## monoclinic C<sub>4</sub>H<sub>10</sub> (P2<sub>1</sub>/c), at 4 GPa
SCC-DFTB+LJ (tight binding) results
calculated smallest direct gap: 12.23 eV

## trigonal Ag<sub>2</sub>AuSn (P3m1)
DFT (PBEsol) results
remark: doubtful
mean Fermi velocity: 11.02 10⁵ m/s

## monoclinic C<sub>5</sub>H<sub>8</sub>Se<sub>3</sub> (C2/c)
rVV10 results
remark: doubtful
hole mass (harmonic mean over directions): 1.573 m_e

## orthorhombic CdBe<sub>4</sub>S<sub>2</sub>Se<sub>3</sub> (Imm2)
PET-OMAD-S (machine-learned potential) results
shear modulus (Hill average): 41.76 GPa
Young's modulus (Hill average): 105.8 GPa
Poisson's ratio (Hill average): 0.267
longitudinal speed of sound in a polycrystal: 5.570 km/s
transverse speed of sound in a polycrystal: 3.140 km/s
elastic Debye temperature: 399.7 K

## monoclinic HfZrPtS<sub>3</sub>Se<sub>3</sub> (Cm)
r2SCAN+D3(BJ) results
volume: 22.5 Å³ per atom

## tetragonal CoNi<sub>2</sub>Pd<sub>2</sub> (I4/mmm)
DFT (PBEsol) results
net moment: 0.70 μB per atom

## trigonal ordered Zr<sub>0.75</sub>Ti<sub>0.25</sub>As (P3m1)
r2SCAN+SOC results
remark: doubtful: it includes the strain energy of another functional's geometry
energy of formation: -1.27 eV per atom

## tetragonal LaTa<sub>2</sub>Si<sub>2</sub>C (P4/mmm)
r2SCAN+rVV10 results
remark: doubtful: it includes the strain energy of another functional's geometry
energy of formation: -0.69 eV per atom